Simulation summary

At the HSE06 with r2SCAN's spin-orbit shift level, a MgAl2S4/MoSi2N4 heterobilayer shows a calculated energy gap of MoSi2N4 of 2.40 eV and a calculated energy gap of MgAl2S4 of 3.02 eV.

At the r2SCAN+rVV10 level, Sn (100) bonded to Sr-terminated orthorhombic perovskite-type SrHfO3 (010) (remark: this method failed a lab check: a work of adhesion's change between two substrates) shows a reversible work per unit area to separate the interface into two free surfaces of 0.610 J/m², a Wad (capped at 2γ_metal) of 0.612 J/m² and an angle of contact of 88.3 deg.